Simulation summary

Ge4PbSi10Sn (space group Amm2, No. 38), biaxially strained by +1.5% in the (010) plane | TASK | calculated energy gap: 0.64 eV
GeSeZn (space group P3m1, No. 156) | r2SCAN+SOC | DOS near EF (about ±0.2 eV): 0.313 states/eV per atom | avg. Fermi velocity vF: 8.230 10⁵ m/s
Co4Cu3Pd (space group P-6m2, No. 187) | rSCAN | net spin moment: 0.93 μ_B/atom
AlGaMn2 (space group P4/mmm, No. 123) | DFT (PBEsol) | crystallographic density Dx: 6.734 g/cm³ | average nearest-neighbor distance: 2.591 angstrom | cell parameter a: 3.805 angstrom | unit cell dimension c: 3.518 angstrom | average Al-site bond length (12 nearest neighbors): 2.624 angstrom
Bi2CaSr2 (space group Cmc21, No. 36), (001) biaxial strain, ε∥ = +3%, ε⊥ = 0 | DFT (PBEsol) | average nearest-neighbor distance: 3.299 angstrom | smallest first-neighbour distance of bismuth: 3.109 angstrom | longest Bi bond length in the first coordination shell: 3.894 angstrom
Cd2In3VZn (space group C2/m, No. 12) | MACE-MPA-0 (machine-learned potential) | ΔHf: 0.15 eV/atom
CdCsFeH6Rb (space group P3m1, No. 156) | LMBJ | calculated energy gap: 3.12 eV
Cr4Mo3 (space group C2/m, No. 12) | BEEF-vdW | reflectance at 589 nm: 66.54 % | index of refraction n for 589 nm light: 3.937 | Im(ñ) at 589 nm: 4.763 | index of refraction n for 193 nm light: 0.735 | Im(ñ) at 193 nm: 2.824
NiFe (space group Pm-3m) | DFT (LDA) (remark: doubtful: it includes the strain energy of another functional's geometry) | total-energy difference E − E_P42/mmc: 161.6 meV/atom
B2GaMn2 (space group Cmmm, No. 65) | DFT (PBEsol) | ΔHf: -0.38 eV/atom
Bi2GaIn2P (space group I-4m2, No. 119) | DFT (r2SCAN) | cell parameter a: 4.465 angstrom | unit cell dimension c: 19.12 angstrom | crystallographic density Dx: 6.520 g/cm³ | average nearest-neighbor distance: 2.682 angstrom | smallest first-neighbour distance of indium: 2.629 angstrom | longest In bond length in the first coordination shell: 2.875 angstrom
C6H4ClNO2 (space group P-1, No. 2), P = 1.5 GPa | r2SCAN+D3(BJ)-ATM | reciprocal of the direction-averaged inverse hole effective mass: 3.892 m₀
AlSr2Zn3 (space group P-6m2, No. 187), biaxially strained by -2% in the (11-20) plane | DFT (r2SCAN) | cell parameter a: 4.489 angstrom | unit cell dimension c: 8.401 angstrom | crystallographic density Dx: 4.440 g/cm³ | average nearest-neighbor distance: 2.815 angstrom | smallest first-neighbour distance of zinc: 2.570 angstrom | longest Zn bond length in the first coordination shell: 2.635 angstrom
Cl3CuMg (space group R-3, No. 148) | PET-OMAD-S (machine-learned potential) | minimum optical phonon frequency ω_min at the Γ point (imaginary modes negative): 58.53 cm-1
AsF3Ge3O4 (space group R3, No. 146), P = 2 GPa | DFT (PBEsol) | conduction-band effective mass: 1.00 m₀
C12H16Cl2CuN4O8 (space group P-1) | HSE06+D3(BJ) | calculated energy gap: 4.05 eV
Cl2HNa (space group Pnnm, No. 58) | SevenNet-l3i5 (machine-learned potential) | volume per atom: 21.4 Å^3/atom
C4H10Se (space group P21), at 3 GPa | r2SCAN+D3(BJ) | reciprocal of the direction-averaged inverse hole effective mass: 3.007 m₀
Al8AsN4P3 (space group Cm, No. 8) | DFT (PBEsol) | calculated energy gap: 0.00 eV
Nb3TiSi2Sn2 (space group P-6m2) | DFT (PBEsol) | volume per atom: 18.6 Å^3/atom
CoMo2Ru7 (space group P3m1, No. 156) | DFT (r2SCAN) | net spin moment: 0.12 μ_B/atom
MgS2Sc2Se2 (space group C2, No. 5) | DFT (LDA) | ΔHf: -1.56 eV/atom
Ga2In4Se3Te3 (space group P3m1, No. 156), P = 2 GPa | MN12-SX | calculated Eg (direct): 0.769 eV
NaCuSe (space group P63/mmc) | DFT (r2SCAN) | stiffness matrix element C33: 41.13 GPa | stiffness matrix element C44: 14.73 GPa | VRH Poisson's ratio: 0.270 | vL (polycrystal): 4.077 km/s | polycrystalline shear wave velocity: 2.289 km/s | Debye temperature derived from elastic moduli: 279.4 K
Se4VZn2 (space group I-4, No. 82) | hybrid DFT (HSE06) | maximum local spin moment: 1.205 μB
tungsten telluride (space group P-6m2, No. 187), biaxially strained by -1.5% in the (0001) plane | r2SCAN+rVV10 | energy difference ΔE with respect to the unstrained lattice: 5.893 meV/atom | ⟨σ∥⟩ (tension positive): -2.409 GPa
BaP2O4H4 (space group Ccce) | r2SCAN+D3(BJ) | conduction-band effective mass: 0.72 m₀
Br2Cl2NaY (space group R3m, No. 160) | DFT (r2SCAN) | reciprocal of the direction-averaged inverse hole effective mass: 0.997 m₀
Br2Cl2NaTl (space group Cm, No. 8) | DFT (r2SCAN) (remark: doubtful: it includes the strain energy of another functional's geometry) | ΔHf: -1.19 eV/atom
GaIr7 (space group Fm-3m, No. 225) | hybrid DFT (HSE06) | G_VRH: 209.0 GPa | polycrystalline Young's modulus (Hill): 524.6 GPa | stiffness matrix element C11: 573.8 GPa | stiffness matrix element C12: 248.9 GPa | stiffness matrix element C44: 247.4 GPa | VRH Poisson's ratio: 0.255
Br2CSe4 (space group Pna21, No. 33), under uniaxial strain of +0.75% in the [010] direction | rVV10 (remark: doubtful: it relaxed to a cell whose proportions differ from the given one's by over 8%) | calculated energy gap: 1.05 eV
As3Nb2P3Ta3V (space group C2, No. 5) | DFT (LDA) | calculated energy gap: 0.00 eV